Simulation summary

an unsupported 5-cation-layer ZrO2 (101) slab cleaved from the tetragonal P42/nmc phase (indexed with a = 3.6 Å, b = 3.6 Å, c = 5.2 Å, 4 × (O → 2 F) per 45 Å² surface cell on each side) was studied in one-shot HSE06 on r²SCAN+rVV10 orbitals and geometries (remark: not checked against measurements; it may have no barrier to the lower form; only metastable), where its surface formation energy (mean of both faces, relative to the crystal and free HF and H2O at 0 K) equals -0.79 J/m², its ΔE vs. bulk m-phase (P21/c) and free HF and H2O at 0 K equals -128.8 meV per cation, its E_sub per substitution of 2 F for one O on the pristine slab, using HF and producing H2O (negative when energetically favoured) equals -1.387 eV and its ionization potential change ΔI compared with the bare slab (bulk valence band top to vacuum level, both faces averaged) equals 0.62 eV. Within one-shot HSE06 on r²SCAN+rVV10 orbitals and geometries, a free-standing (111) film of 5 cation layers cut from monoclinic (P21/c) Hf0.5Zr0.5O2 (Hf and Zr in alternate planes, with 4 × (O replaced by NH) on each face per 49 Å² cell) (remark: not checked against measurements) is found to have a surface formation energy (mean of both faces, relative to the crystal and free NH3 and H2O at 0 K) of 2.65 J/m², a ΔE vs. bulk m-phase (P21/c) and free NH3 and H2O at 0 K of 809.9 meV per cation and a total-energy change per substitution of NH for O on the bare film, with uptake of NH3 and release of H2O (negative when energetically favoured) of 1.036 eV. Within PBEsol on r²SCAN+rVV10 geometries, free-standing α-Ga2O3 in the corundum structure (R-3c, (0001) slab, thickness = 10 cation layers) (indices based on a 5.0 × 5.0 × 13.4 Å unit cell, bare surfaces) (remark: not checked against measurements) is found to have a surface formation energy (mean of both faces) of 1.11 J/m², an energy relative to the bulk β (C2/m) phase of 174.0 meV per cation, an energy of the crystal that it was cut from relative to the bulk β (C2/m) phase of 24.7 meV per cation and an abs(E_vac(top face) − E_vac(bottom face)) of 0.00 eV. Within one-shot HSE06 on r²SCAN+rVV10 orbitals and geometries, a free-standing (101) slab of polar orthorhombic (Pca21) HfO2 with 12 cation layers (polar axis [001], adsorbed species: OH⁻ (positive face) and H⁺ (negative face), 1 each per 36 Å²) (remark: not checked against measurements) is found to have a surface formation energy (mean of both faces, relative to the crystal and free H2O at 0 K) of 1.25 J/m², an E_form from bulk monoclinic P21/c and free molecular H2O at 0 K of 309.5 meV per cation, an energy of the uncleaved crystal above the bulk monoclinic phase (space group P21/c) of 71.9 meV per cation and a ΔE_rxn per pair of charges added to the faces (clean-slab reference, H2O consumed, exothermic if negative) of -3.622 eV. a free-standing (101)-oriented anatase TiO2 film (I41/amd, 6 cation layers thick) (before adsorption) was studied in PBEsol on r²SCAN+rVV10 geometries (remark: not checked against measurements), where its surface formation energy (mean of both faces) equals 0.60 J/m² and its abs(E_vac(top face) − E_vac(bottom face)) equals 0.01 eV. Ti5Si3 (10-11) (space group P63/mcm, #193) (outer planes as cut: TiSi/Ti/Si/Ti2 at depths of 0.0/0.3/0.4/1.0 Å) was studied in rev-vdW-DF2 (remark: not checked against measurements), where its surface formation energy (at mid-range chemical potentials) equals 2.52 J/m², its surface formation energy (Si-poor limit) equals 2.55 J/m² and its surface formation energy (Si-rich limit) equals 2.50 J/m². a free-standing (10-10) film of 12 cation layers cut from α (corundum, R-3c) Al2O3 (indexed on a 4.8 × 4.8 × 13.0 Å cell, with 3 H2O taken up on each face per 62 Å² cell) was studied in PBEsol on r²SCAN+rVV10 geometries (remark: the same calculation in r2SCAN+rVV10 missed its lab check), where its surface formation energy (mean of both faces, relative to the crystal and free H2O at 0 K) equals 0.73 J/m² and its adsorption energy per H2O relative to the bare film (negative if favorable) equals -2.000 eV. Within rev-vdW-DF2, Ni2Si (101) (space group Pnma, #62) (outer planes as cut: Ni/Ni/Ni/Si at depths of 0.0/0.3/0.4/0.7 Å, axes: 5.0 × 3.7 × 7.0 Å) (remark: not checked against measurements) is found to have a surface formation energy (at mid-range chemical potentials) of 2.74 J/m², a surface formation energy (Si-poor limit) of 2.53 J/m² and a surface formation energy (Si-rich limit) of 2.95 J/m². NiSi2 (210) (space group Fm-3m, #225) (outer planes as cut: Si2/Ni/Si2/Ni at depths of 0.0/0.6/1.2/1.8 Å) was studied in r²SCAN+rVV10//rev-vdW-DF2 (remark: not checked against measurements), where its surface formation energy (at mid-range chemical potentials) equals 1.63 J/m².